Computed values

Calculations on an ordered alloy with Ca substituting for 1 of 16 W atoms in wolfram (Im-3m) (neutral W15Ca cell of symmetry Pm-3m, in tension along [100], other stresses relaxed) with DFT (r2SCAN) yield an energy relative to the unstrained structure at 1% tensile strain of 1.8 meV atom⁻¹, an energy relative to the unstrained structure at 2.5% tensile strain of 11.0 meV atom⁻¹, an energy relative to the unstrained structure at 5% tensile strain of 41.4 meV atom⁻¹, an energy relative to the unstrained structure at 7.5% tensile strain of 87.0 meV atom⁻¹, an energy relative to the unstrained structure at 10% tensile strain of 142.9 meV atom⁻¹ and an energy relative to the unstrained structure at 12.5% tensile strain of 204.7 meV atom⁻¹.
Calculations on an ordered alloy with Pb substituting for 1 of 16 Cu atoms in copper (Fm-3m) (neutral Cu15Pb cell of symmetry Im-3m, in tension along [110], other stresses relaxed) with DFT (r2SCAN) yield an energy relative to the unstrained structure at 10% tensile strain of 20.5 meV atom⁻¹.
With DFT (PBEsol), we obtain for cobalt metal (P6_3/mmc) (in uniaxial strain normal to (0001), lateral lattice held) (remark: past the first instability in PBEsol) an energy relative to the unstrained structure at 12% tensile strain of 158.2 meV atom⁻¹, an energy relative to the unstrained structure at 15% tensile strain of 228.7 meV atom⁻¹, an energy relative to the unstrained structure at 18% tensile strain of 304.8 meV atom⁻¹, an energy relative to the unstrained structure at 21% tensile strain of 384.3 meV atom⁻¹, an energy relative to the unstrained structure at 24% tensile strain of 465.2 meV atom⁻¹ and an energy relative to the unstrained structure at 27% tensile strain of 546.1 meV atom⁻¹.
Calculations on germanium (P6_3/mmc) (hexagonal-diamond structure, in tension along [0001], other stresses relaxed) with DFT (r2SCAN) yield an energy relative to the unstrained structure at 1% tensile strain of 1.2 meV atom⁻¹, an energy relative to the unstrained structure at 2.5% tensile strain of 7.4 meV atom⁻¹, an energy relative to the unstrained structure at 5% tensile strain of 27.9 meV atom⁻¹, an energy relative to the unstrained structure at 7.5% tensile strain of 59.3 meV atom⁻¹, an energy relative to the unstrained structure at 10% tensile strain of 99.4 meV atom⁻¹ and an energy relative to the unstrained structure at 12.5% tensile strain of 145.8 meV atom⁻¹.